Simulation summary

AM05 gives Li substituting for Ni in cubic RbNiF3 (space group Pm-3m) (1 in 6) (remark: doubtful: the moment doesn't fit the electron count, so bands are partly filled on this k-mesh) a net spin magnetization integrated over the cell of 1.549 μB and a largest atomic spin magnetic moment of 1.562 μB.

r²SCAN+rVV10 gives substitutional Si on the As site (Si_As) (site 4 of 4) in In6GaP3As4 (space group R3m) (1/16 substitution) (remark: doubtful: the moment doesn't fit the electron count, so bands are partly filled on this k-mesh) a net spin magnetization integrated over the cell of 0.556 μB and a largest atomic spin magnetic moment of 0.112 μB.

PBEsol+SOC gives W substituting for Te in InSiTe3 (space group P-31m) (1 in 18) (remark: doubtful: the moment doesn't fit the electron count, so bands are partly filled on this k-mesh) a net spin magnetization integrated over the cell of 0.712 μB, a largest atomic spin magnetic moment of 0.497 μB and a maximum absolute site-resolved orbital moment m_orb of 0.007 μB.

HSE12s predicts that a neutral missing Sn atom (v_Sn) (next to 6 Ca and 3 Sr) in SrCaSn (space group P31m) (supercell of 27 atoms) (remark: doubtful: a hybrid seldom loses a moment, so this one has probably kept a false state from its start) has a net spin magnetization integrated over the cell of 0.000 μB and a largest atomic spin magnetic moment of 0.000 μB.